Within r²SCAN on HSE06 geometries, Mg on Ga's site next to a vacancy of N in wurtzite GaN [P63mc] (charge +1, spin 1/2, about Cs symmetry, nucleus: Ga with 3 N at 1.89 to 1.90 Å, with the most spin, mean of 2 alike) (remark: this charge is never the stable one) is found to have a ⁶⁹Ga quadrupolar coupling constant C_Q of 76.0 MHz and a Voronoi spin population of the atom of 0.173 electrons.